Q: What does r2SCAN meta-GGA give for CrHf₃S₆ (space group R-3, no. 148)?
A: The DOS at the Fermi level (SOC included) is 0.27 per eV per atom and the E_coh (SOC) is 5.53 eV/atom.

Task: estimate the r²SCAN+rVV10 result for C₁₀H₁₈N₂O₃ (space group P2₁, no. 4).
Answer: electron DOS mass mde 13 m_0, effective density of states in the conduction band at 300 K 1.1e+21 cm^-3, energy difference between the first and second conduction bands 0.00 eV, hole effective mass mh* 8.4 m_0, density-of-states mass md* for holes 11 m_0 and valence-band effective DOS at 300 K 9.6e+20 cm^-3

Q: What does r²SCAN+rVV10 give for Sr₃SbP (space group P2₁/c, no. 14)?
A: The average volume per atom is 34.0 Å3/atom.

Task: estimate the r2SCAN meta-GGA result for CeTiGe (space group I4/mmm).
Answer: reflectivity at 450 nm 43 %, reflectivity at 550 nm 46 %, reflectivity at 633 nm 49 % and reflectivity at 650 nm 49 %

Task: estimate the r²SCAN+U result for Cs₂RbVF₆ (space group R-3m, no. 166).
Answer: electric field gradient (EFG) Vzz at fluorine nuclei 4.86 ×10²¹ V/m² and ηQ(F) 0.39

Task: estimate the r²SCAN+rVV10 result for ordered Cs₀.₇₅Li₀.₂₅Br (space group Pnma, no. 62).
Answer: average volume per atom 37.7 Å3/atom

Q: What does r2SCAN meta-GGA give for Sc6Au5Ga (space group Cmmm)?
A: The spectral width of the hyperbolic regime is 0.00 eV and the mean ε2 over 800–2500 nm (interband only, no Drude term) is 29.

Q: What does r2SCAN meta-GGA give for Mg₃Ag₄Al₄ (space group Immm, no. 71)?
A: The spectral width of the hyperbolic regime is 0.00 eV and the mean ε2 over 800–2500 nm (interband only, no Drude term) is 52.

Task: estimate the r²SCAN+rVV10 result for Bi₉Sb (space group Cm, no. 8).
Answer: mean atoms-in-molecules (AIM) basin volume for Bi 35.2 Å³ and mean atoms-in-molecules (AIM) basin volume for Sb 34.7 Å³

Q: What does r²SCAN+rVV10 give for CoPaTe₂ (space group R3m, no. 160)?
A: The average electron effective mass is 3.50 m_0.

Q: What does r2SCAN meta-GGA give for NaZrVO5 (space group C2/c)?
A: The energy separation between the two highest valence bands is 0.33 eV.

Task: estimate the r2SCAN meta-GGA result for V₁₅Rh (space group Pm-3m, no. 221).
Answer: rhodium site moment 0.03 μB